DFT results

PET-OMat-S (machine-learned potential) run on EuAg2Si2 (I4/mmm), +0.8% biaxial strain in the (110) plane finished: E_strain = 1.153 meV atom⁻¹, mean in-plane stress σ_∥ (positive = tensile) = 1.142 GPa
PET-OMAD-S (machine-learned potential) run on ordered YP0.8Sb0.2 (R-3m, no. 166), (10-10) in-plane biaxial strain of -4.5% finished: E_strain = 48.14 meV atom⁻¹, mean in-plane stress σ_∥ (positive = tensile) = -7.609 GPa